First-principles data

HoTaO4 (P2/c) | HSE (remark: 4f levels left out) | calculated band gap 5.70 eV